DFT results

[r²SCAN+rVV10] t-ZrO2, neutral oxygen-site vacancy (V_O), 24 atoms per supercell: theoretical maximum gap around the Fermi energy = 3.003 eV, theoretical HOMO-LUMO gap = 1.329 eV [experimental value: undoped ZrO2 (tetragonal, P42/nmc): band gap = 5.8 eV]
[LDA] Zr2CN (space group P4/mmm): electronic density of states near the Fermi level (within about 0.2 eV) = 0.249 states/eV per atom, average Fermi velocity = 8.090 10⁵ m/s
[LDA] SiO2 (space group Pna2_1), antimony on the silicon site (Sb_Si), 25% Sb doping: total spin moment ms of the cell = 1 μB, maximum local spin moment = 0.455 μB
[PET-OMat-S (machine-learned potential)] MoS2, neutral sulfur-site vacancy (V_S) in a sheet, +1.2% in-plane biaxial strain, 36-atom supercell, S-rich conditions: formation enthalpy = 2.9 eV
[rev-vdW-DF2] GeSiCSn (space group P3m1), (11-20) surface, 7.5 Å film: valence band maximum below the vacuum level = 4.4 eV
[PBE+D3] ZnGeAsP (space group I212121): atomic volume = 22 A^3/atom
[HSE06] Ga2Al2AsPSb2 (space group Pm), neutral antimony-site vacancy (V_Sb) (site 2 of 2), 32 atoms per supercell (remark: doubtful): total spin moment ms of the cell = 0.000 μB, maximum local spin moment = 0.000 μB
[PET-OMat-S (machine-learned potential)] In3P2As (space group P3m1): heat of formation = -0.2 eV atom⁻¹
[MACE-MPA-0 (machine-learned potential)] SnZrBa2O6 (space group Fm-3m): B0 = 141 GPa
[r²SCAN0] AlIn2P2As (space group P3m1), neutral phosphorus on the indium site (P_In) (next to 3 As and 1 P), 24 atoms per supercell: theoretical HOMO-LUMO gap = 1.031 eV
[PBE] hexagonal Li3P (10-10), t_film = 3.6 Å: valence band maximum below the vacuum level = 3.1 eV
[HSE06@PBE] GeBi3SbTe7 (space group P3m1): theoretical maximum gap around the Fermi energy = 0.588 eV, theoretical HOMO-LUMO gap = 0.588 eV